Simulation summary

## Ga2CaLi3 (C2/m, #12)
DFT (r2SCAN) results
formation energy from the elements: -0.32 eV/atom

## NaP (P212121)
r²SCAN+rVV10 results
formation energy from the elements: -0.51 eV/atom